DFT results

At the DFT-LDA level, Pd₅GeP (#123) shows an average DOS within approximately ±0.2 eV of the Fermi level of 0.439 states/eV per atom.
According to r2SCAN meta-GGA, Rh₃Zr (#221) (lattice parameters set to TiRh₃ values) has an average DOS within approximately ±0.2 eV of the Fermi level of 0.727 states/eV per atom, a mean Fermi speed of 5.160 10⁵ m/s, a Drude ħω_p (rms average over x, y and z) of 6.660 eV and a direction-averaged resistivity scaling figure of merit (ρ_0λ) of 6.904 10⁻¹⁶ Ω m².
According to SCAN, B2 GaCo (#221) (under an applied pressure of 6 GPa) has an average DOS within approximately ±0.2 eV of the Fermi level of 0.564 states/eV per atom and a mean Fermi speed of 2.648 10⁵ m/s.
At the r2SCAN+rVV10 level, Pt₄Mo (#87) shows an average DOS within approximately ±0.2 eV of the Fermi level of 0.863 states/eV per atom.
According to rMS-RPBEl, MgCaBa (#107) has an average DOS within approximately ±0.2 eV of the Fermi level of 1.111 states/eV per atom and a mean Fermi speed of 3.241 10⁵ m/s.
At the AM05 level, SnGeSi (#164) shows an average DOS within approximately ±0.2 eV of the Fermi level of 0.047 states/eV per atom.
At the WC level, Zr₂N₂Te (#194) (under an applied pressure of 15 GPa) shows an average DOS within approximately ±0.2 eV of the Fermi level of 0.089 states/eV per atom.
According to PBEsol+SOC, CuCr₂MnN (#123) (remark: doubtful) has an average DOS within approximately ±0.2 eV of the Fermi level of 1.056 states/eV per atom, a largest local spin magnetic moment μ_spin of 2.979 Bohr magnetons and a max. abs. orbital moment on a single atom of 0.005 Bohr magnetons.
At the MS2 level, NiTi₂ (#139) (lattice parameters set to Ti₂Pd values) shows an average DOS within approximately ±0.2 eV of the Fermi level of 0.812 states/eV per atom and a mean Fermi speed of 3.425 10⁵ m/s.
At the rev-vdW-DF2 level, Pd₂Pt (#63) (-1.5% [001] uniaxial strain) shows an average DOS within approximately ±0.2 eV of the Fermi level of 1.957 states/eV per atom, a strain-induced change in total energy of 0.866 meV/atom and a uniaxial normal stress (compression negative) of -1.396 GPa.
According to HSE06 hybrid DFT, TiCuAl2 (P4/mmm) (on the lattice of ScCuAl2) has an average DOS within approximately ±0.2 eV of the Fermi level of 0.387 states/eV per atom and a mean Fermi speed of 5.531 10⁵ m/s.
At the OFR2 level, CuRu₂Nb₃ (#123) shows an average DOS within approximately ±0.2 eV of the Fermi level of 0.967 states/eV per atom.